compound  space group  functional  remark  mixing energy relative to Sc₃Te₂S₂ and In₃Te₂S₂ in the C2/m structure [meV atom⁻¹]
Sc₂InTe₂S₂  C2/m  TM  doubtful: it includes the strain energy of another functional's geometry  43.95